Computed values

[r2SCAN meta-GGA] WSi2 [Pnma], (102) surface: work function = 4.51 eV; vs measured: WSi2 (I4/mmm): work function 4.62 eV
[r2SCAN meta-GGA] N3TiW [#155]: net magnetization = 0.00 Bohr magnetons per atom
[HSE06 hybrid DFT] Tl2W2O7 [P-1]: calculated smallest direct gap = 4.04 eV, calculated Eg (with SOC) = 3.92 eV
[r2SCAN meta-GGA] Cu2O5Zr2 [#71]: V/N = 12.0 Å³/atom
[r2SCAN meta-GGA] CaGeO4 [#1]: ρ = 3.44 g cm⁻³, energy above the convex hull of competing phases = 68 meV per atom, crystal binding energy relative to isolated atoms = 4.94 eV per atom
[r2SCAN meta-GGA] SrCuSb2O5 [P-1]: heat of formation = -1.74 eV per atom
[r²SCAN+U] BNiO4Si [#82]: heat of formation = -2.22 eV per atom
[r²SCAN+rVV10] cubic BaCl2(211): surface energy per unit area = 0.44 J/m2
[r²SCAN+rVV10] Nb2O5Sn [#12] (remark: the magnetic order is undecided): net magnetization = 0.02 Bohr magnetons per atom
[r²SCAN+rVV10] MoNSn [#147]: ρ = 6.37 g cm⁻³, energy above the convex hull of competing phases = 154 meV per atom, crystal binding energy relative to isolated atoms = 5.01 eV per atom, Fermi-level density of states = 0.32 per eV per atom
[r2SCAN meta-GGA] CoN5Ti2Y2 [#12]: heat of formation = -1.54 eV per atom
[r2SCAN meta-GGA] Ba2MoN2 [#2]: ρ = 5.41 g cm⁻³, energy above the convex hull of competing phases = 147 meV per atom, crystal binding energy relative to isolated atoms = 4.58 eV per atom, Fermi-level density of states = 0.19 per eV per atom